First-principles data

When a neutral palladium-on-germanium antisite defect (4-fold site) in Ba2Pd4AuGe3 (P-4m2) (30-atom cell, from the pure elements) is calculated with r2SCAN, the defect formation energy is -0.19 eV.